Crystal & Theory & Result \\
\hline
abstraction InCl$_{3}$(g) + SiCl$_{3}$(g) → InCl$_{2}$(g) + SiCl$_{4}$(g) & ωB97X-D3(BJ) & partial atomic charge (Hirshfeld) on In in product 1 0.52 e; Si-Cl bond length in the second product (bond formed by the reaction) 2.02 Å; Si-Cl Mayer BO (bond formed, product 2) 1.25; Si Hirshfeld charge (product 2) 0.34 e \\
abstraction InF$_{3}$(g) + SiCl$_{3}$(g) → InF$_{2}$(g) + SiCl$_{3}$F(g) & ωB97X-D3(BJ) & partial atomic charge (Hirshfeld) on In in product 1 0.71 e; Si-F bond length in the second product (bond formed by the reaction) 1.58 Å; Si-F Mayer BO (bond formed, product 2) 1.18; Si Hirshfeld charge (product 2) 0.42 e \\